Task: estimate the vdW-DF-cx result for neutral lithium in an interstitial position in BaAg2IrF8 (space group P2/m) (36-atom cell).
Answer: DOS within ~0.4 eV of E_F 0.436 states/eV per atom, near-E_F spin polarization -29.05 %, total spin magnetic moment of the cell 1.947 μ_B and maximum local spin moment 0.514 μ_B

Task: estimate the DFT-HSE06 result for Mn5Fe2Ni3 (space group P4/mmm).
Answer: calculated E_g 0.00 eV

Q: What does DFT-HSE06 give for the NiAuSn4 (001) surface (space group P21/c) (9.9 Å film)?
A: The workfunction is 4.38 eV.

Q: What does HSE12s give for the AuIn4Sb (11-20) surface (space group R-3m) (9.2 Å film)?
A: The calculated E_g is 0.00 eV.